DFT results

| Compound | Symmetry | Functional | Lowest optical phonon at the zone centre (negative if imaginary) [cm⁻¹] |
|---|---|---|---|
| Pt-Cu-In compound Pt$_2$CuIn | I4/mmm, no. 139 | PET-OMat-S (machine-learned potential) | 88.72 |
| tantalum tungsten carbide Ta$_6$WC$_7$ | C2/m, no. 12 | SevenNet-0 (machine-learned potential) | 63.83 |
| HfTi2N | Cmmm | MACE-MPA-0 (machine-learned potential) | 104.4 |
| WNb2CN2 | P-6m2, no. 187 | PET-MAD-S 1.6 (machine-learned potential) | 119.6 |
| Sc-Mn-Rh compound Sc$_2$MnRh$_3$ | P$\bar{3}$m1, no. 164 | r²SCAN | 143.1 |
| Sc-Ir-Sn compound Sc$_3$Ir$_2$Sn | P4/mmm, no. 123 | PET-OMat-S (machine-learned potential) | 56.33 |
| Ca-La-Au-Zn compound CaLaAuZn | F$\bar{4}$3m, no. 216 | PET-OMAD-S (machine-learned potential) | 65.67 |
| NaLiO2 | P63/mmc | GGA-PBEsol | 94.41 |
| Mn-Au-Ag compound MnAu$_2$Ag$_6$ | C2/m, no. 12 | SevenNet-l3i5 (machine-learned potential) | 60.98 |
| cesium cobalt hydride Cs$_3$CoH$_6$ | Fm$\bar{3}$m, no. 225 | SevenNet-0+D3(BJ) (machine-learned potential) | -600.9 |
| Mg-Mn-Ni compound Mg$_2$MnNi$_3$ | P6$_3$/mmc, no. 194 | PET-OMat-S (machine-learned potential) | 109.0 |
| Rh-Ni compound Rh$_4$Ni | R$\bar{3}$m, no. 166 | r²SCAN | 81.27 |
| ordered In$_{0.2}$Ga$_{0.8}$P | I$\bar{4}$m2, no. 119 | PET-OMat-S (machine-learned potential) | 61.70 |
| zirconium rhodium arsenide ZrRhAs | P$\bar{6}$2m, no. 189 | r²SCAN | 49.85 |
| lanthanum aluminum telluride La$_6$AlTe$_2$ | P$\bar{6}$2m, no. 189 | GGA-PBEsol | -28.93 |
| La-Y-Ni-Sn compound LaYNi$_4$Sn$_2$ | P$\bar{6}$m2, no. 187 | PET-OMat-S (machine-learned potential) | 76.99 |
| MgHg$_3$S$_3$Se | R3m, no. 160 | GGA-PBEsol | 20.09 |
| hafnium cobalt copper germanide Hf$_2$CoCuGe$_2$ | P3m1, no. 156 | PET-OMat-S (machine-learned potential) | 108.2 |
| Ga$_2$SeTe$_2$ | Cc, no. 9 | PET-MAD-S 1.6 (machine-learned potential) | 45.20 |
| Mg-Ta-Pt compound MgTaPt$_2$ | P4/mmm, no. 123 | MACE-MPA-0 (machine-learned potential) | 77.01 |
| Co2PtNi2Al5 | P4/mmm | MACE-MPA-0 (machine-learned potential) | 64.70 |
| manganese aluminum oxide Mn$_2$AlO$_6$ | P$\bar{3}$1m, no. 162 | GGA-PBEsol | 213.5 |
| ordered Sr$_{0.2}$Ca$_{0.8}$O | C2/m, no. 12 | rigid-ion Morse (force field) | 121.7 |
| strontium copper nickel fluoride SrCuNiF$_6$ | C2, no. 5 | GGA-PBEsol | 82.73 |